amorphous InGaO_x (In/Ga = 1/1), O atom (neighbours In at 2.05 Å (which has 4 O), In at 2.16 Å (5 O), In at 2.31 Å (6 O), In at 2.35 Å (6 O); 2.18 Å from the defect) at an O vacancy (charge +2; the missing O was bonded to 3 In and 1 Ga; nearest metals In at 2.4 Å, In at 2.4 Å, Ga at 2.5 Å, In at 2.6 Å and Ga at 3.1 Å) by LAK ΔSCF on r2SCAN geometries (remark: not checked against measurements; a learned potential made the glass; includes a lasting rearrangement of the glass; without the cell's charged background, about 0.2 eV higher per unit of positive charge) -> oxygen 1s core-level binding energy minus its mean value in the film without defects 0.04 eV
HfZrO4 in Pc, Al on Hf's site next to Y on Zr's site, polar orthorhombic phase, Hf and Zr in alternate (001) planes, charge -2, atom: O with 1 Al at 1.86 Å, 1 Hf at 2.07 Å and 1 Y at 2.32 Å, 1.9 Å from the defect by r2SCAN ΔSCF (remark: such values missed their lab check) -> O 1s binding energy shift with respect to the corresponding site in the pristine bulk -0.69 eV, O 1s binding energy minus its site-averaged value in the defect-free lattice -0.91 eV, initial-state O 1s binding-energy shift with respect to the corresponding site in the pristine crystal -0.83 eV, core-hole screening component of the oxygen 1s XPS chemical shift vs. the same crystallographic site in the defect-free crystal 0.14 eV
amorphous HfO2 film on a monolayer of WSe2, O atom (bonded to 3 Hf at 1.98 to 2.15 Å; 5.1 Å from the defect's centre; 3.3 Å into the amorphous HfO2 from the interface) at a Se vacancy with added 2 F (charge 0; 1.3 Å into the monolayer WSe2 from the interface) in a stack by PBEsol ΔSCF on HSE06+D3(BJ) geometries (remark: atoms' shifts narrowly missed their lab check; one small model of the interface) -> core-level shift (CLS) of O 1s from its mean binding energy inside the pristine (defect-free) amorphous HfO2 -0.04 eV, O 1s core-level shift in the initial-state approximation, relative to the average for atoms inside the amorphous HfO2 in the absence of the defect -0.11 eV, final-state contribution to the O 1s core-level shift relative to the mean line inside defect-free amorphous HfO2 0.07 eV
non-crystalline Al2O3 layer over a non-crystalline In3GaZn2O8 underlayer, O atom (bonded to 1 Zn at 1.98 Å and 3 In at 2.11 to 2.34 Å; 4.7 Å from the defect's centre; 2.4 Å into the amorphous In3GaZn2O8 from the interface) at an O vacancy (charge 0; 5.2 Å into the amorphous In3GaZn2O8 from the interface) in a stack by PBEsol ΔSCF on HSE06 geometries (remark: atoms' shifts narrowly missed their lab check; one small model of the interface) -> defect-induced shift in the O 1s binding energy of the same atom 0.33 eV, contribution of initial-state effects to the oxygen 1s XPS shift compared with the same atom without the defect 0.32 eV, O 1s chemical shift due to final-state effects, relative to the same atom in the defect-free system 0.01 eV
Si2N2O/Si(001) interface, O atom (bonded to 2 Si at 1.61 to 1.62 Å with an angle of 130°; 3.0 Å from the defect's centre; 1.8 Å into the amorphous Si2N2O from the interface) at a Si dangling bond (backed by three Si) with added F (charge 0; 0.3 Å into the Si from the interface) in a stack by PBEsol ΔSCF on HSE06 geometries (remark: atoms' shifts narrowly missed their lab check; one small model of the interface) -> core-level shift (CLS) of O 1s from its mean binding energy inside the pristine (defect-free) amorphous Si2N2O 0.42 eV, O 1s core-level shift in the initial-state approximation, relative to the average for atoms inside the amorphous Si2N2O in the absence of the defect 0.41 eV, final-state contribution to the O 1s core-level shift relative to the mean line inside defect-free amorphous Si2N2O 0.01 eV
hydroxylated (1-102) surface of α-Al2O3 with OH coverages of 4.1 nm⁻² (terminal) and 4.1 nm⁻² (bridging), O atom (in C5H7O2; bonded to C, and to Al of the surface; accepting an H bond from O; O-C 1.28 Å, O-surface Al 1.86 Å) of reacted acetylacetone (enol) (split into C5H7O2 (on Al) and H (on O)), surface coverage 0.82 nm⁻² by r2SCAN ΔSCF on r2SCAN+rVV10 geometries (remark: not checked against measurements; other products may be lower) -> core-level shift (CLS) of O 1s with respect to O bound to C in the free acetylacetone molecule -0.27 eV, initial-state part of the O 1s shift (relative to O bonded to C in gaseous Hacac) 0.71 eV, ΔEFS, final-state contribution to the O 1s BE shift relative to O bonded to C in gaseous acacH -0.98 eV
am-Ga2O3, O atom (neighbours Ga at 1.85 Å (which has 4 O), Ga at 1.85 Å (4 O), Ga at 1.94 Å (4 O); 2.19 Å from the defect) at an O vacancy holding one H (charge +1; as H on metal; the missing O was bonded to 3 Ga; nearest metals Ga at 1.8 Å, Ga at 2.2 Å, Ga at 2.3 Å, Ga at 3.1 Å and Ga at 3.6 Å) by HSE06 ΔSCF on r2SCAN geometries (remark: not checked against measurements; a learned potential made the glass; without the cell's charged background, about 0.2 eV higher per unit of positive charge) -> oxygen 1s core-level binding energy minus its mean value in the film without defects 0.82 eV
SiO2 on Si(111), O atom (bonded to 2 Si at 1.62 to 1.66 Å with an angle of 135°; 3.5 Å from the defect's centre; 0.5 Å into the amorphous SiO2 from the interface) at a Si dangling bond (backed by three Si, a centre of the Pb family) (charge -1; 0.7 Å into the Si from the interface) in a stack by HSE06 ΔSCF (remark: atoms' shifts narrowly missed their lab check; one small model of the interface) -> core-level shift (CLS) of O 1s from its mean binding energy inside the pristine (defect-free) amorphous SiO2 -1.56 eV
monoclinic HfO2(001) on amorphous SiO2, O atom (bonded to 2 Si at 1.63 to 1.66 Å with an angle of 118°; 5.2 Å from the defect's centre; 1.2 Å into the amorphous SiO2 from the interface) at an O vacancy (charge 0; 2.5 Å into the monoclinic HfO2 from the interface) in a stack by HSE06 ΔSCF (remark: atoms' shifts narrowly missed their lab check; one small model of the interface; includes this model's interface dipole) -> O 1s BE shift vs. the mean BE inside defect-free m-HfO2 1.25 eV
non-crystalline HfO2 layer over a non-crystalline In2O3 underlayer, O atom (bonded to 1 H at 1.02 Å and 3 In at 2.17 to 2.26 Å; bonded to the added H; 3.4 Å into the amorphous In2O3 from the interface) at an O vacancy with added 2 H (charge +4; 5.2 Å into the amorphous In2O3 from the interface) in a stack by HSE06 ΔSCF (remark: atoms' shifts narrowly missed their lab check; one small model of the interface; includes a wider rearrangement of the stack; an unsure alignment; the passivant doesn't stay bonded at the defect) -> core-level shift (CLS) of O 1s from its mean binding energy inside the pristine (defect-free) amorphous In2O3 1.37 eV
monoclinic HfO2 in P21/c, Ta on Hf's site next to interstitial H, charge 0, atom: O with 1 Ta at 1.97 Å and 2 Hf at 2.09 to 2.18 Å, 2.0 Å from the defect by r2SCAN ΔSCF (remark: such values missed their lab check) -> O 1s binding energy shift with respect to the corresponding site in the pristine bulk 0.33 eV, O 1s binding energy minus its site-averaged value in the defect-free lattice 0.08 eV, initial-state O 1s binding-energy shift with respect to the corresponding site in the pristine crystal 0.46 eV, core-hole screening component of the oxygen 1s XPS chemical shift vs. the same crystallographic site in the defect-free crystal -0.13 eV
alpha-SnO, Na_Sn–Y_Sn complex, charge 0, atom: O with 2 Sn at 2.15 to 2.16 Å, 1 Y at 2.16 Å and 1 Na at 2.34 Å, 2.2 Å from the defect by HSE06 ΔSCF on r2SCAN geometries (remark: such values missed their lab check) -> O 1s core-level shift relative to the perfect crystal -0.30 eV